First-principles data

[rev-vdW-DF2] the reaction CHCC* → CH* + C2* on Al-terminated Al3Ti(110): d(C–C) at the saddle point for the bond being cleaved = 1.90 Å, rigid-slab imaginary frequency at the first-order saddle point, given as a positive number = 269 1/cm, Bader charge on the adsorbate in the transition state (net) = -3.46 e, ZPE correction to the forward barrier = -0.07 eV
[rev-vdW-DF2] CCHCHCHCCHC(ads) → CHCCHCHCHC(ads) + C(ads) on Ir(111): d(C–C) at the saddle point for the bond being cleaved = 2.26 Å, rigid-slab imaginary frequency at the first-order saddle point, given as a positive number = 217 1/cm, Bader charge on the adsorbate in the transition state (net) = -0.80 e, ZPE correction to the forward barrier = -0.07 eV
[rev-vdW-DF2] CNC(CH2)NC* dissociation into CNCNC* and CH2* on Ni(111): d(C–C) at the saddle point for the bond being cleaved = 2.07 Å, rigid-slab imaginary frequency at the first-order saddle point, given as a positive number = 383 1/cm, Bader charge on the adsorbate in the transition state (net) = -1.33 e, ZPE correction to the forward barrier = -0.17 eV
[rev-vdW-DF2] C–C bond scission (C2* → 2 C*) on the Ni–Si-terminated (111) surface of NiSi: d(C–C) at the saddle point for the bond being cleaved = 2.45 Å, rigid-slab imaginary frequency at the first-order saddle point, given as a positive number = 64 1/cm, Bader charge on the adsorbate in the transition state (net) = -3.46 e, ZPE correction to the forward barrier = -0.06 eV
[rev-vdW-DF2] dissociation of cyclo[C(CC)CHCHC(CO)CHCH]* into cyclo[C(CC)CHCHCCHCH]* and CO* on Ru(10-11): d(C–C) at the saddle point for the bond being cleaved = 1.83 Å, rigid-slab imaginary frequency at the first-order saddle point, given as a positive number = 374 1/cm, Bader charge on the adsorbate in the transition state (net) = -1.33 e, ZPE correction to the forward barrier = -0.10 eV
[rev-vdW-DF2] conversion of an adsorbed C6 ring into an adsorbed C6 chain on the Si termination of TaSi2(10-12), chain-C6: a chain of bare carbon atoms, ring-C6: a ring of bare carbon atoms (remark: the surface itself rearranges): d(C–C) at the saddle point for the bond being cleaved = 2.06 Å, rigid-slab imaginary frequency at the first-order saddle point, given as a positive number = 384 1/cm, Bader charge on the adsorbate in the transition state (net) = -4.16 e, ZPE correction to the forward barrier = -0.07 eV
[rev-vdW-DF2] elementary step CCHCHCHC* → CHCHCHC* + C* on the Al-terminated (110) surface of γ-phase TiAl: d(C–C) at the saddle point for the bond being cleaved = 2.37 Å, rigid-slab imaginary frequency at the first-order saddle point, given as a positive number = 225 1/cm, Bader charge on the adsorbate in the transition state (net) = -4.36 e, ZPE correction to the forward barrier = -0.06 eV
[rev-vdW-DF2] reaction CHCHCCCHCH* → CHCHCCCH* + CH* on Si-terminated IrSi(011) (axes b < a < c): d(C–C) at the saddle point for the bond being cleaved = 2.57 Å, rigid-slab imaginary frequency at the first-order saddle point, given as a positive number = 248 1/cm, Bader charge on the adsorbate in the transition state (net) = -2.38 e, ZPE correction to the forward barrier = -0.09 eV
[rev-vdW-DF2] CHCHO* dissociation into HCO* and CH* on Mo(321): d(C–C) at the saddle point for the bond being cleaved = 1.93 Å, rigid-slab imaginary frequency at the first-order saddle point, given as a positive number = 319 1/cm, Bader charge on the adsorbate in the transition state (net) = -1.56 e, ZPE correction to the forward barrier = -0.10 eV
[rev-vdW-DF2] cyclo[CCCCHCH](ads) → CCHCHCC(ads) on the Al-terminated (100) surface of RuAl: d(C–C) at the saddle point for the bond being cleaved = 2.24 Å, rigid-slab imaginary frequency at the first-order saddle point, given as a positive number = 251 1/cm, Bader charge on the adsorbate in the transition state (net) = -3.04 e, ZPE correction to the forward barrier = -0.10 eV
[rev-vdW-DF2] cyclo[CCHCHCHCH]* -> CHCHCHCHC* on Al/Ni-terminated NiAl(110): d(C–C) at the saddle point for the bond being cleaved = 2.08 Å, rigid-slab imaginary frequency at the first-order saddle point, given as a positive number = 344 1/cm, Bader charge on the adsorbate in the transition state (net) = -1.60 e, ZPE correction to the forward barrier = -0.07 eV
[rev-vdW-DF2] reaction cyclo[CCCHCHCHCH]* → CCHCHCHCHC* on Si-terminated C54-TiSi2(111) (remark: the surface itself rearranges; a much lower path may exist): d(C–C) at the saddle point for the bond being cleaved = 1.85 Å, rigid-slab imaginary frequency at the first-order saddle point, given as a positive number = 243 1/cm, Bader charge on the adsorbate in the transition state (net) = -2.65 e, ZPE correction to the forward barrier = -0.12 eV
[rev-vdW-DF2] CHC(ads) → CH(ads) + C(ads) on W(110): d(C–C) at the saddle point for the bond being cleaved = 2.01 Å, rigid-slab imaginary frequency at the first-order saddle point, given as a positive number = 451 1/cm, Bader charge on the adsorbate in the transition state (net) = -1.75 e, ZPE correction to the forward barrier = -0.07 eV
[rev-vdW-DF2] CHCO* dissociation into CH* and CO* on Pt(111): d(C–C) at the saddle point for the bond being cleaved = 1.87 Å, rigid-slab imaginary frequency at the first-order saddle point, given as a positive number = 525 1/cm, Bader charge on the adsorbate in the transition state (net) = -0.17 e, ZPE correction to the forward barrier = -0.07 eV
[rev-vdW-DF2] the reaction CCCCC* → CCCC* + C* on Si-terminated PtSi(011) (axes b < a < c) (remark: a much lower path may exist): d(C–C) at the saddle point for the bond being cleaved = 1.95 Å, rigid-slab imaginary frequency at the first-order saddle point, given as a positive number = 381 1/cm, Bader charge on the adsorbate in the transition state (net) = -2.86 e, ZPE correction to the forward barrier = -0.07 eV
[rev-vdW-DF2] CHCHC* → CHC* + CH* on Si-terminated Mo3Si(110): d(C–C) at the saddle point for the bond being cleaved = 2.08 Å, rigid-slab imaginary frequency at the first-order saddle point, given as a positive number = 297 1/cm, Bader charge on the adsorbate in the transition state (net) = -2.32 e, ZPE correction to the forward barrier = -0.13 eV
[rev-vdW-DF2] CHCHC* dissociation into CHC* and CH* on Rh(111): d(C–C) at the saddle point for the bond being cleaved = 2.00 Å, rigid-slab imaginary frequency at the first-order saddle point, given as a positive number = 486 1/cm, Bader charge on the adsorbate in the transition state (net) = -0.58 e, ZPE correction to the forward barrier = -0.11 eV
[rev-vdW-DF2] reaction cyclo[C(CCH2)CCHCHCH]* → cyclo[CCCHCHCH]* + CH2C* on Ru/Si-terminated CsCl-type RuSi(110): d(C–C) at the saddle point for the bond being cleaved = 2.15 Å, rigid-slab imaginary frequency at the first-order saddle point, given as a positive number = 202 1/cm, Bader charge on the adsorbate in the transition state (net) = -2.02 e, ZPE correction to the forward barrier = -0.07 eV
[rev-vdW-DF2] surface reaction CHCHCCCHCHCC_ads → CCCHCHCC_ads + C2H2_ads at the Al/Ir-terminated (110) surface of IrAl: d(C–C) at the saddle point for the bond being cleaved = 2.12 Å, rigid-slab imaginary frequency at the first-order saddle point, given as a positive number = 360 1/cm, Bader charge on the adsorbate in the transition state (net) = -2.54 e, ZPE correction to the forward barrier = -0.09 eV
[rev-vdW-DF2] C2H5(a) → CH3(a) + CH2(a) at the Si-terminated MoSi2(112) surface, tetragonal polymorph: d(C–C) at the saddle point for the bond being cleaved = 2.12 Å, rigid-slab imaginary frequency at the first-order saddle point, given as a positive number = 465 1/cm, Bader charge on the adsorbate in the transition state (net) = -0.74 e, ZPE correction to the forward barrier = -0.10 eV
[rev-vdW-DF2] CHCHCHCCH* → CHCHCH* + CHC* on Si-terminated NiSi2(111): d(C–C) at the saddle point for the bond being cleaved = 2.31 Å, rigid-slab imaginary frequency at the first-order saddle point, given as a positive number = 310 1/cm, Bader charge on the adsorbate in the transition state (net) = -2.87 e, ZPE correction to the forward barrier = -0.11 eV
[rev-vdW-DF2] the reaction chain-C6* → CCCCC* + C* on Al/Rh-terminated RhAl(110), chain-C6: a chain of bare carbon atoms: d(C–C) at the saddle point for the bond being cleaved = 2.18 Å, rigid-slab imaginary frequency at the first-order saddle point, given as a positive number = 316 1/cm, Bader charge on the adsorbate in the transition state (net) = -2.60 e, ZPE correction to the forward barrier = -0.06 eV
[rev-vdW-DF2] CH3C* dissociation into CH3* and C* on the N/Ti-terminated TiN(100) surface: d(C–C) at the saddle point for the bond being cleaved = 2.30 Å, rigid-slab imaginary frequency at the first-order saddle point, given as a positive number = 314 1/cm, Bader charge on the adsorbate in the transition state (net) = -0.24 e, ZPE correction to the forward barrier = -0.10 eV
[rev-vdW-DF2] breakdown of CHCHCCHCH already adsorbed on Al-terminated θ-CuAl2(001) into co-products CHCHC* and C2H2* (remark: a much lower path may exist): d(C–C) at the saddle point for the bond being cleaved = 2.04 Å, rigid-slab imaginary frequency at the first-order saddle point, given as a positive number = 337 1/cm, Bader charge on the adsorbate in the transition state (net) = -4.50 e, ZPE correction to the forward barrier = -0.12 eV